Computed values

Within OFR2, Fe2Pd3Au (P4/mmm) (spins ferromagnetic) is found to have a net spin moment of 1.2 Bohr magnetons per atom.

Within r²SCAN+rVV10, Sr3MnFeO7 (Cmmm) is found to have a net spin moment of 0.6 Bohr magnetons per atom.

Ir3Co4 (R3m) (-2% uniaxial strain along [1-100]) was studied in HSEsol, where its net spin moment equals 1.2 Bohr magnetons per atom.

Within PBEsol, Ba2IrScO6 (Fm-3m) is found to have a net spin moment of 0.2 Bohr magnetons per atom.

Within PBEsol, TiCoNiAl (F-43m) (remark: doubtful) is found to have a net spin moment of 0.2 Bohr magnetons per atom.

Within LDA, TiCo2Ni (I-4m2) is found to have a net spin moment of 0.5 Bohr magnetons per atom.

Cu2FeAlO4 (P-3m1) was studied in PBEsol+SOC, where its net spin moment equals 0.1 Bohr magnetons per atom.

Within r2SCAN, Mg4ZrTiFe2Rh8 (I4/mmm) is found to have a net spin moment of 0.5 Bohr magnetons per atom.

Within r²SCAN+rVV10, Mo3VS2Se6 (P3m1) is found to have a net spin moment of 0.1 Bohr magnetons per atom.

Within AM05, TiNb2Pb (P42/mmc) is found to have a net spin moment of 0.0 Bohr magnetons per atom.

Within PBEsol+SOC, FePd2Au (P4/mmm) (spins parallel) is found to have a net spin moment of 0.9 Bohr magnetons per atom.

GdBi2O4Cl (P4/mmm) (-3% biaxial strain in the (001) plane, other dimensions held) was studied in PBEsol, where its net spin moment equals 0.9 Bohr magnetons per atom.